Computed values

## Mg2AgGaSeS3 (Cm)
GGA-PBEsol results
isotropic shear modulus μ (Hill approximation): 18.60 GPa
Young's modulus (Voigt–Reuss–Hill average): 50.67 GPa
VRH Poisson's ratio: 0.362
longitudinal acoustic velocity (polycrystalline average): 4.819 km/s
transverse elastic wave velocity in the polycrystal: 2.243 km/s